Task: estimate the PBEsol ΔSCF on r2SCAN+rVV10 geometries result for an O atom (bonded to W) of intact adsorbed WOCl4 on amorphous Al2O3 with 7.2 OH groups/nm² (coverage 0.90 per nm²) (remark: its lab check passed, but had no case like this; one small patch, and a learned potential made the glass; the surface is metastable, as it has a lower form; a bond of the surface opens; less sure, as electrons probably drifted into a level that the hole pulls down).
Answer: O 1s XPS binding energy referred to the vacuum level of the surface before adsorption and calibrated to a single measured peak 536.53 eV and binding energy offset of the oxygen 1s photoemission peak from the substrate's own peak 0.49 eV

Task: estimate the PBEsol ΔSCF on r2SCAN+rVV10 geometries result for an O atom (in C3H7Cl3MoO; bonded to C and Mo) of the adsorbed product of the step O-MoCl4* + iPrOH → O-MoCl3(OiPr)* + HCl (earlier: MoCl5 binds at O-H and loses Cl as HCl) on silanol-terminated SiO2 (α-cristobalite, (101) face) with 4.9 single ≡Si–OH sites per nm² (coverage 0.61 per nm²) (remark: its lab check passed, but had no case like this; the product may have lower forms).
Answer: O 1s XPS binding energy referred to the vacuum level of the surface before adsorption and calibrated to a single measured peak 537.89 eV and binding energy offset of the oxygen 1s photoemission peak from the substrate's own peak -0.05 eV

Task: estimate the HSE06 ΔSCF on r2SCAN+rVV10 geometries result for a surface O atom (bonded to 3 Hf, and to W of the adsorbate; 1.1 Å below the adsorbate-free surface's top heavy atom) beside the adsorbed product of the step O-H* + WF6 → O-WF5* + HF on OH-terminated m-HfO2(-111) (terminal OH: 2.3 nm⁻², bridging OH: 2.3 nm⁻²) (coverage 0.76 per nm²) (remark: its lab check passed, but had no case like this; the product may have lower forms).
Answer: O 1s XPS binding energy referred to the vacuum level of the surface before adsorption and calibrated to a single measured peak 536.19 eV and binding energy offset of the oxygen 1s photoemission peak from the substrate's own peak 1.00 eV

Q: What does PBEsol ΔSCF on r2SCAN+rVV10 geometries give for a surface O atom (bonded to Ga and In, and to Zn of the adsorbate; 0.4 Å below the adsorbate-free surface's top heavy atom) beside the adsorbed product of the step O-H* + ZnEt2 → O-ZnEt* + C2H6 on amorphous InGaZnO4 with 6.9 OH groups/nm² (coverage 0.86 per nm²) (remark: its lab check passed, but had no case like this; one small patch, and a learned potential made the glass; the surface is metastable, as it has a lower form; the product may have lower forms)?
A: The O 1s XPS binding energy referred to the vacuum level of the surface before adsorption and calibrated to a single measured peak is 535.25 eV and the binding energy offset of the oxygen 1s photoemission peak from the substrate's own peak is 0.60 eV.

Task: estimate the r2SCAN ΔSCF on r2SCAN+rVV10 geometries result for a surface O atom (bonded to 3 Ru, and to Si of the adsorbate; 0.2 Å above the adsorbate-free surface's top heavy atom) beside intact adsorbed Si2Cl6 on O-precovered Ru(0001) (0.25 ML, hcp sites, 2×2) (coverage 0.99 per nm²) (remark: its lab check passed, but had no case like this; at best metastable, as a reacted form is lower).
Answer: O 1s XPS peak position on a Fermi-referenced binding-energy scale calibrated with one measured line 530.73 eV